Computed values

[transition-state theory on HSE06-D3(BJ)//r2SCAN+rVV10] beta-Si3N4 (0001) with 6.0 OH and 6.0 NH groups per nm², reaction O-[C3H9Si]* + Hf(NMe2)4 → O-Hf(NMe2)3* + [C3H9Si]NMe2 (Hf(NMe2)4 = tetrakis(dimethylamido)hafnium) at a full inhibitor layer of (dimethylamino)trimethylsilane (bound by SiMe3(NMe2) + H* → SiC3H9* + C2H7N; 2.0 per nm²), 1.50 nm² cell, gas at 10 Pa (remark: not checked against measurements; from a constrained structure, not a true saddle; the slab has a lower form; with estimated vibrations): log10 of net reaction events per site per second at 150 °C, disregarding competing reactions = -26.8, log10 of net reaction events per site per second at 250 °C, disregarding competing reactions = -22.2, log10 of net reaction events per site per second at 350 °C, disregarding competing reactions = -19.1
[B3LYP-D4/C-PCM] the aqueous cleavage of the Si-C bond of SiF3-CH3 (a cluster model of a low-k organosilicate) by water, 1 further explicit water, in pure water, associative path (remark: this method missed its lab check; a lower path may exist): free-energy increase ΔG at 25 °C between the two states identified by ωB97M-V as setting the barrier = 202.0 kJ mol⁻¹